Simulation summary

We ran PBEsol on Cu2In3Sn in Amm2 and found that its formation energy is 0.06 eV/atom.

We ran PBEsol on monoclinic Mo2VLa in P2/m and found that its lowest optical phonon at the zone centre (negative if imaginary) is 56.77 cm⁻¹.